Hg3As2 (Pn-3m, #224)
functional: PBE
cell length a: 6.580 Å
volumetric mass density: 8.762 g cm⁻³
avg. NN distance rNN: 2.849 Å

dhcp Al, initial structure: P63/mmc
functional: PBE
DOS near EF (about ±0.2 eV): 0.411 states/eV per atom
Fermi-surface average of vF: 13.03 10⁵ m/s
VRH shear modulus G: 27.71 GPa
aggregate Young's modulus Y (VRH): 74.27 GPa
E − E_fcc: 14.13 meV/atom
experiment: Al (Fm-3m): shear modulus = 26 GPa (typical value); Al (fcc, Fm-3m): Young's modulus = 70 GPa

Sr2HfTiO6 (Fm-3m)
functional: SevenNet-0 (machine-learned potential)
total energy with respect to the Amm2 structure: -4.48 meV/atom

ordered In0.5Ga0.5N (P3m1, #156)
functional: PBE
remark: doubtful: it includes the strain energy of another functional's geometry
ΔEf: -0.21 eV/atom

HfSnSi2O8 (Pm, #6), (001) plane strained biaxially by +1%
functional: HSE06@PBE
calculated minimum direct band gap: 4.260 eV

LuYAl2O6 (R32, #155), (0001) plane strained biaxially by -1%
functional: PBE
out-of-plane strain normal to (0001): 0.506 %

Pd3Fe (Pm-3m, #221), same cell size and shape as Ni3Fe
functional: MACE-MPA-0 (machine-learned potential)
lowest ω_opt(Γ) (< 0 if imaginary): 230.8 cm^-1

InGaAlP3 (P3m1, #156)
functional: PBE
V/N: 22.7 Å³ per atom

ZrSSe, sheet, +1.6% biaxial strain in its plane
functional: WC
calculated minimum direct band gap: 1.229 eV

SnMoS4 (P-6m2, #187), (0001) plane strained biaxially by +1.2%
functional: rev-vdW-DF2
cell length a: 3.427 Å
c-axis length: 12.01 Å
volumetric mass density: 4.663 g cm⁻³
avg. NN distance rNN: 2.525 Å
shortest center-to-vertex distance in the Sn coordination polyhedron: 2.571 Å
longest center-to-vertex distance in the Sn coordination polyhedron: 2.571 Å

LaYGa2O6 (P4/mmm), at 2 GPa
functional: r2SCAN
V/N: 11.2 Å³ per atom

GeO2 (I41/amd, #141)
functional: PBEsol
remark: without LO-TO splitting
highest phonon wavenumber at q = 0 (without LO–TO splitting): 797 cm^-1
experiment: GeO2 (rutile, P42/mnm): highest zone-centre phonon = 870 cm⁻¹ (B2g Raman)